Computed values

crystal	system	functional	result
gaseous C4F10	name: decafluorobutane	G0W0@ωB97X-D3(BJ)//ωB97X-D3(BJ)	binding energy of occupied level 7 (counted from the highest, with levels of like energy grouped) 17.6 eV; binding energy of occupied level 8 (counted from the highest, with levels of like energy grouped) 17.9 eV; binding energy of occupied level 9 (counted from the highest, with levels of like energy grouped) 18.3 eV; binding energy of occupied level 10 (counted from the highest, with levels of like energy grouped) 20.0 eV
WH3(O)F + AlH3 → WH4(O) + AlH2F (gas-phase ligand exchange)	-	ωB97X-D3(BJ)	W-F distance (reacting bond in the first reactant) 1.87 Å; W-F Mayer bond order (reacting bond in the first reactant) 0.95; Hirshfeld charge on the W in the first reactant 0.67 e; Al-H distance (reacting bond in the second reactant) 1.59 Å; Al-H Mayer bond order (reacting bond in the second reactant) 0.95; Hirshfeld charge on the Al in the second reactant 0.49 e